formula; case; theory; remark; result
α-cristobalite SiO2(101) with 4.9 single silanols per nm²; reaction O-H* + BCl3 → O-BCl2* + HCl (first ligand exchange), 1.63 nm² cell; r2SCAN+rVV10; not checked against measurements; "reactant adsorption energy (negative if bound) -0.67 eV; E(separated products, best site found) − E(separated reactants) -0.67 eV"
Si(100)-(2×1), with one H on each dimer atom; "etch step (*Ge)(*Si)(*SiH)SiF + HF(g) → (*Ge)(*Si)SiF2 + *SiH2 (HF breaking the Si-Si dimer bond; Ge in place of one of the site's Si neighbours), 1.18 nm² cell"; r2SCAN+rVV10; not checked against measurements; "reactant adsorption energy before reaction (negative means binding) -0.38 eV; energy of reaction, separated reactants to product -1.59 eV"